Calculated properties

## a-InGaZnO4 at a low density of 5.53 g/cm³, O atom (bonded to 2 Ga and 1 Zn at 1.84 to 2.02 Å), defect-free, melt-quenched sample 7
r2SCAN results
remark: such values missed their lab check; a learned potential made the glass
nuclear quadrupole coupling constant C_Q of ¹⁷O: 4.07 MHz
EFG asymmetry parameter η: 0.69

## bare ruthenium(0001), pinacolborane adsorbed, slab cell with a surface area of 1.01 nm²
transition-state theory on optB88-vdW//r2SCAN+rVV10 results
remark: not checked against measurements
E_a(molecular desorption, 250 °C) in the Arrhenius rate law: 0.55 eV
log10[k_des,mol (s⁻¹)] at 150 °C: 9.4
log10[k_des,mol (s⁻¹)] at 250 °C: 10.7
log10[k_des,mol (s⁻¹)] at 350 °C: 11.5
log10[k_des,mol (s⁻¹)] at 450 °C: 12.1

## bare molybdenum(110), reaction Et2S → C4H9S* + H* (by C-H scission; Et2S = diethyl sulfide), slab cell with a surface area of 1.12 nm²
optB88-vdW//r2SCAN+rVV10 results
remark: r2SCAN+rVV10 missed its lab check on barriers
E_TS − E_IS, with the adsorbed state as initial state (IS): 0.70 eV
ΔE‡ relative to the separated reactants: -1.40 eV

## amorphous SiO2 with 4.1 OH per nm², bis(cyclopentadienyl)dihydridomolybdenum adsorbed on a full inhibitor layer of (dimethylamino)trimethylsilane (bound by SiMe3(NMe2) + H* → SiC3H9* + C2H7N; 2.8 per nm²), 1.45 nm² cell
optB88-vdW//r2SCAN+rVV10 results
remark: not checked against measurements; one patch of a glass that a learned potential made; the slab has a lower form
energy change on adsorption of the intact molecule (negative if bound): -0.79 eV

## diamond cubic Si (space group Fd-3m), As at an interstitial site (As_i), total spin moment of 1 μB in the 0 charge state and 0 μB in the -1 charge state
HSE06 results
remark: other motions may carry the capture; one vibration describes it poorly; such barriers missed their lab check, and real ones can be far lower
E_b (Marcus), electron capture, q = 0: 0.08 eV
Marcus-theory energy barrier to hole capture, initial charge -1: 0.88 eV

## bare amorphous HfO2, (dimethylamino)trimethylsilane adsorbed, 1.19 nm² cell
r2SCAN+rVV10 results
remark: one patch of a glass that a learned potential made
dipole moment change per cell upon adsorption (positive end outward = positive): 0.54 e Å
ZPVE contribution to the adsorption energy: 0.09 eV
adsorption entropy ΔS_ads at 250 °C and 1 bar, harmonic approximation: -209 J/(mol K)

## the gas-phase dissociative electron attachment e⁻ + CrO2(OH) → CrO2⁻ + OH
CCSD(T)//ωB97X-D3(BJ) results
remark: not checked against measurements; some of this molecule's thresholds have a large triples correction; spin-contaminated
thermodynamic threshold energy at 0 K: 1.79 eV

## TiN(111) + 1 ML O (next-layer N sites) + 1/3 ML H (on O), reaction O-H* + AlMe2(OiPr) → O-AlMe2* + iPrOH (AlMe2(OiPr) = isopropoxodimethylaluminium), at a gas pressure of 10 Pa, in a 0.93 nm² simulation cell
transition-state theory on rev-vdW-DF2//r2SCAN+rVV10 results
remark: this method missed its lab check on sticking probabilities; an upper limit; no saddle was found; with estimated vibrations
log10(r_net / s⁻¹) per site at 150 °C, competing reactions neglected: 4.4
log10(r_net / s⁻¹) per site at 250 °C, competing reactions neglected: 4.3
log10(r_net / s⁻¹) per site at 350 °C, competing reactions neglected: 4.2
log10(r_net / s⁻¹) per site at 450 °C, competing reactions neglected: 4.0

## an O vacancy holding one H in amorphous In-Ga-Zn oxide (In:Ga:Zn = 4:2:3), mean over 3 sites with 3 In + 1 Zn around the site, Fermi level at the conduction band minimum, against ½O2 and ½H2
HSE06 results
remark: a learned potential made the glass; not checked against measurements
formation energy in charge state +1: 2.77 eV